Computed values

formula  space group  functional  formation energy per atom [eV atom⁻¹]
ordered SrTi0.5Hf0.5O3  P4mm, #99  MACE-MPA-0 (machine-learned potential)  -3.40